Ba₂LaRuO₆ [P1̄], Lu substitutional on Ba (LuBa), 1 out of 6
functional: PBEsol
remark: not the ground state; doubtful: differences from other cells or methods may come from unequal k-meshes, smearings or other settings
largest local magnetic moment (spin contribution): 1.497 Bohr magnetons

hexagonal ScRuSi (101̄0) surface, 5.9 Å thick film
functional: r2SCAN
electronic density of states near the Fermi level (within about 0.2 eV): 0.765 states/eV per atom

Ta₂W₃C₅ [P6̄m2], neutral W-on-Ta antisite defect (WTa), 40-atom simulation cell, with respect to the elemental phases
functional: PBEsol
E_f: 0.0 eV

Ta5Si3 [Fmmm]
functional: r2SCAN+SOC
electronic density of states near the Fermi level (within about 0.4 eV): 0.335 states/eV per atom

Sn₃Ge₂Se₁₀ [P3̄m1], neutral Ge-on-Se antisite defect (GeSe) (site 1 of 5), 45-atom simulation cell, with respect to the elemental phases
functional: LDA
remark: doubtful: it includes the strain energy of another functional's geometry
E_f: 1.4 eV

FeAs₄ (010) surface [C2/m], 11.2 Å thick film
functional: r2SCAN
calculated E_gap: 0.2 eV

Ca8Bi3AsO2 [Amm2]
functional: r2SCAN
m_e*: 0.26 m_0

Mg₂FeCo₃ [R3̄m], neutral Fe vacancy (VFe), 24-atom supercell
functional: r2SCAN
electronic density of states near the Fermi level (within about 0.4 eV): 0.662 states/eV per atom
spin polarisation near the Fermi level: -50.04 %
net magnetic moment of the simulation cell (spin only): 26.6 Bohr magnetons
largest local magnetic moment (spin contribution): 2.886 Bohr magnetons

Ca2WO5 [C2], Cd substituting for Ca, 1 in 8
functional: HSE06
substitutional energy: 4.5 eV

Pt₃In₂ [P6₃/mmc], Pd substitutional on Pt (PdPt), 1 out of 24
functional: HSE06
remark: doubtful: it includes the strain energy of another functional's geometry
substitutional energy: -0.1 eV

Sr2WO5 [C2]
functional: MACE-MPA-0 (machine-learned potential)
bulk modulus K: 56 GPa

Ta₂W₃MoN₆ [P3m1], neutral N vacancy (VN) (next to 3 Mo and 1 W), 48-atom simulation cell, with respect to the elemental phases
functional: PBEsol
E_f: 1.2 eV

AgBi₂Se₃Cl (010) surface [P2₁/m], 4.1 Å thick film
functional: PBEsol
calculated lowest direct band-gap energy E_dir: 1.452 eV

chalcopyrite CuInS₂ [I4̄2d], Ta substitutional on Cu (TaCu), 1 out of 8
functional: PBEsol
remark: doubtful: the moment doesn't fit the electron count, so bands are partly filled on this k-mesh
net magnetic moment of the simulation cell (spin only): 0.808 Bohr magnetons
largest local magnetic moment (spin contribution): 0.286 Bohr magnetons

cubic BaNbO₃, Cs substitutional on Ba (CsBa), 1 out of 8
functional: PBEsol
electronic density of states near the Fermi level (within about 0.4 eV): 0.259 states/eV per atom

TaMoIr3Co3 [Amm2]
functional: HSE06
calculated E_gap: 0.0 eV

SrMg₄Y₃ [P4/mmm], Cd substitutional on Mg (CdMg), 1 out of 16
functional: r2SCAN+SOC
electronic density of states near the Fermi level (within about 0.4 eV): 0.910 states/eV per atom

MnRhCoZn (110) surface [F4̄3m], 8.2 Å thick film
functional: HSE06
calculated E_gap: 0.0 eV

SrMgPd [Pnma], (100) surface, 11.3 Å film
functional: r2SCAN
electronic density of states near the Fermi level (within about 0.2 eV): 0.495 states/eV per atom

Li₂CdGe [Fm3̄m], neutral Cd-on-Li antisite defect (CdLi), 32-atom supercell
functional: PBEsol
electronic density of states near the Fermi level (within about 0.4 eV): 0.250 states/eV per atom

In₂HfCl₂Br₄ (001) surface [C2/m], 17.9 Å thick film
functional: OFR2
CBM depth below vacuum: 3.5 eV

K2PdTe2 [Immm], (100) surface, 12.0 Å film
functional: PET-OMat-S (machine-learned potential)
γ_surf: 0.5 J/m²

MgAgCl3 [P21/m], neutral Ag vacancy, 40-atom cell
functional: B1WC
calculated widest DOS gap near the Fermi level E_F: 3.548 eV
largest local magnetic moment (spin contribution): 0.074 Bohr magnetons

BaMg₈Al₄ [I4/mmm], neutral Al-on-Mg antisite defect (AlMg) (10-fold site), 52-atom supercell
functional: r2SCAN+D3(BJ)+SOC
electronic density of states near the Fermi level (within about 0.4 eV): 0.367 states/eV per atom

Ti8TaWCo6 [I4/mmm]
functional: EAM (force field)
bulk modulus K: 137 GPa

ZrNbSb (100) surface [Pnma], 7.3 Å thick film
functional: HSE06
remark: doubtful: it includes the strain energy of another functional's geometry
γ_surf: 2.3 J/m²

Au₆Ag₅Sn (010) surface [C2/m], 13.1 Å thick film
functional: r2SCAN
average distance from each atom to its closest neighbor: 2.833 angstrom
slab thickness between the outermost nuclei: 11.73 angstrom
shortest interatomic distance d_min: 2.777 angstrom

Cd₂SSe [Pmm2], neutral Cd vacancy (VCd) (site 6 of 6), 32-atom supercell
functional: r2SCAN
mean outward relaxation of the nearest neighbours around the defect: -0.223 angstrom
max. displacement of host atoms: 0.238 angstrom

VAlO3 [P21/m], (100) surface, 4.9 Å film
functional: r2SCAN+D3(BJ)
remark: not the ground state
calculated E_gap: 0.8 eV

BaPd2Au [R-3m]
functional: HSE06
electronic density of states near the Fermi level (within about 0.2 eV): 0.260 states/eV per atom
mean magnitude of the group velocity on the Fermi surface: 10.53 10⁵ m/s

Pt₃Sb₂ (110) surface [Ibam], 11.1 Å thick film
functional: rev-vdW-DF2
electronic density of states near the Fermi level (within about 0.2 eV): 0.453 states/eV per atom

CsLaCdTe₃ [Cmcm], neutral La-on-Cd antisite defect (LaCd), 36-atom supercell
functional: PBEsol
net magnetic moment of the simulation cell (spin only): 1 Bohr magnetons
largest local magnetic moment (spin contribution): 0.215 Bohr magnetons